Ti3Ni2Cu3 (P-62m) | r²SCAN | Ti-3d N(EF) per eV per Ti atom: 0.86 | Ni-3d N(EF) per eV per Ni atom: 0.22 | Cu-3d N(EF) per eV per Cu atom: 0.091
Ni4 Sn6 Y1 (#121) | r²SCAN | mean imaginary part of the interband dielectric function from 800 to 2500 nm: 38
Ca4Zn (P-421c) | r²SCAN | plasma frequency ωp: 3.11 eV | RMS Fermi velocity: 4.25 ×10⁵ m/s | resistivity–mean free path product (ρλ): 23.7 ×10⁻¹⁶ Ω m² | lowest free-carrier plasma energy: 3.08 eV | maximum plasma energy ħω_p: 3.19 eV | resistivity–mean free path product along the best axis: 23.4 ×10⁻¹⁶ Ω m²
In1 Mo1 Rh6 (#123) | r²SCAN | imaginary dielectric function ε2 (interband only) at 3 eV: 23 | imaginary dielectric function ε2 (interband only) at 5 eV: 6.3
Ti (#72) | r²SCAN | avg. Bader charge (Ti): 0.00 e
Cl4 Mg1 Rb1 Tl1 (#11) | r2SCAN + spin-orbit coupling | SOC-corrected r2SCAN band gap: 3.99 eV
Au2 Zn3 (#43) | r²SCAN | lightness in the CIE L*a*b* color space: 89 | CIELAB a*: -1 | b* coordinate in CIELAB colour space: -2 | chroma (C*ab): 2
Nb1 O6 Sr1 Te1 (#163) | HSE | calculated SOC-corrected band gap: 0.00 eV
Ba1 O4 Te1 (#14) | r²SCAN | elastic tensor component C11: 91.4 GPa | elastic tensor component C12: 37.6 GPa | elastic tensor component C13: 48.4 GPa | elastic tensor component C22: 124 GPa | elastic tensor component C23: 37.4 GPa | elastic tensor component C33: 115 GPa
Ni5 Si2 Y1 (#71) | r²SCAN | modulus of elasticity in shear: 80.6 GPa | Young's modulus E: 208 GPa | Poisson coefficient: 0.29 | density: 6.95 g/cm3 | bulk modulus −V(∂P/∂V): 164 GPa | universal elastic anisotropy index: 0.52
Rb2Cr2O7 (C2/c) | r²SCAN | absolute value of the nuclear quadrupole coupling constant of chromium: 11.6 MHz | highest ν_NQR(Cr): 5.88 MHz
As2 In1 Pt7 (#139) | r²SCAN | bare Drude plasma energy: 4.79 eV | lowest principal unscreened plasma frequency: 4.62 eV | first (lowest) plasmon energy: 18.51 eV | plasmonic quality factor −ε1/ε2 at 633 nm: 0.14 | solar absorptivity of the opaque material: 38 % | VLT (10 nm film): 21 %